Computed values

Task: estimate the M06-SX result for SnBeSeTe (P63mc).
Answer: calculated band-gap energy 0.76 eV

As measured, unstrained Si2Ti (Fddd) has a resistivity of 15 μΩ cm (bulk).
Task: estimate the PBEsol result for C54 Si2Ti ((100)-plane biaxial strain: -0.8%).
Answer: room-temperature resistivity 10.3 μΩ cm

Task: estimate the r2SCAN+SOC result for B5BiP3Sb (R3m) (remark: doubtful: it includes the strain energy of another functional's geometry).
Answer: ΔHf 0.15 eV atom⁻¹

Q: What does LDA give for CsCl-type RuSc?
A: The DOS within ~0.4 eV of EF is 0.869 states/eV per atom.

Q: What does rVV10 give for Cl6Li2Zr (R-3)?
A: The cell volume per atom is 22.4 Å³ per atom.

Q: What does r²SCAN give for Pb3SeTe3Zn (Cm)?
A: The lowest q = 0 optical phonon frequency ν_opt (minus sign if imaginary) is 29.38 cm-1.

Task: estimate the AM05 result for Au2MgSr (P4/mmm).
Answer: calculated band-gap energy 0.00 eV

Q: What does PET-OMAD-S (machine-learned potential) give for La2Mg2Pd (I4/mmm) (cell parameters taken from Mg2Sc2Pd)?
A: The lowest q = 0 optical phonon frequency ν_opt (minus sign if imaginary) is 73.06 cm-1.